Simulation summary

4H-silicon carbide, complex formed by a carbon interstitial and a boron substitutional on silicon, 4H polytype, charge -1, on the Si site with 4 C at 1.88 to 1.89 Å, atom: B with 3 C at 1.48 to 1.61 Å, part of the defect by PBEsol ΔSCF on r²SCAN geometries (remark: such values missed their lab check, which had only other elements) → B 1s binding energy minus that of boron substituting for silicon in charge state -1 -0.58 eV
cubic boron nitride [#216], complex formed by a vacancy on the nitrogen sublattice and a carbon substitutional on nitrogen, charge +2, atom: B with 1 C at 1.48 Å and 2 N at 1.49 Å, 1.5 Å from the defect by PBEsol ΔSCF on r²SCAN geometries (remark: such values missed their lab check, which had only other elements) → B 1s core-level shift relative to the perfect crystal 0.15 eV
adsorbate-free β-Si3N4(0001), B atom (bonded to 3 Cl, and to N of the surface) of intact adsorbed BCl3, at a coverage of 0.67/nm² by HSE06 ΔSCF on r²SCAN+rVV10 geometries (remark: not checked against measurements; the surface is metastable, as it has a lower form; at best metastable, as a reacted form is lower; less sure, as electrons probably drifted into a level that the hole pulls down) → B 1s CLS relative to B coordinated to 3 Cl in an isolated BCl3 molecule -0.37 eV
diamond cubic Si [Fd-3m], interstitial B, charge +1, atom: B with 5 Si at 2.02 to 2.25 Å, part of the defect by HSE06 ΔSCF on r²SCAN geometries (remark: such values missed their lab check, which had only other elements; one k-point can split like atoms by about 0.3 eV) → B 1s binding energy minus that of boron substituting for silicon in charge state -1 1.77 eV
pristine (-111) facet of m-HfO2, B atom (in B2H6; bonded to 4 H, and to Hf of the surface) of reacted B2H6 (rearranged), at a coverage of 0.76/nm² by HSE06 ΔSCF on r²SCAN+rVV10 geometries (remark: not checked against measurements; other products may be lower) → B 1s core-electron binding energy shift (ΔCEBE) relative to B bound to 4 H and B in an isolated B2H6 molecule -3.17 eV
NH2/NH3-terminated AlN(0001) (3:1, one adsorbate on each top Al atom), B atom (bonded to 3 Cl, and to N of the surface) of intact adsorbed BCl3, at a coverage of 1.00/nm² by r²SCAN ΔSCF on r²SCAN+rVV10 geometries (remark: not checked against measurements; the slab has an unscreened polarization field) → B 1s CLS relative to B coordinated to 3 Cl in an isolated BCl3 molecule -3.45 eV, initial-state contribution to the B 1s core-level shift relative to B bonded to 3 Cl in gas-phase BCl3 -1.99 eV, B 1s BE shift due to final-state effects, referenced to B with 3 bonded Cl neighbors in BCl3 vapor -1.46 eV
amorphous SiO2 surface at a coverage of 4.1 Si-CH3 groups per nm², B atom (in BF2; bonded to 2 F, and to C of the surface) of reacted BF3 (split into CH3BF2 (with CH3 from the slab, with no bond to the surface) and F (on Si)), at a coverage of 0.69/nm² by PBEsol ΔSCF on r²SCAN+rVV10 geometries (remark: not checked against measurements; one small patch, and a learned potential made the glass; other products may be lower) → B 1s CLS relative to B coordinated to 3 F in an isolated BF3 molecule -4.22 eV
pristine RuAl(110), B atom (bonded to 3 C, and to 2 Ru of the surface) of intact adsorbed BMe3, at a coverage of 1.00/nm² by r²SCAN ΔSCF on r²SCAN+rVV10 geometries (remark: not checked against measurements) → core-level B 1s binding-energy shift (relative to B bonded to 3 C in gaseous BMe3, after adding the adsorbate-free surface's work function) -2.66 eV, initial-state part of the B 1s shift (relative to B bonded to 3 C in gaseous BMe3, after adding the adsorbate-free surface's work function) 0.99 eV, final-state (screening) part of the B 1s shift (relative to B bonded to 3 C in gaseous BMe3, after adding the adsorbate-free surface's work function) -3.65 eV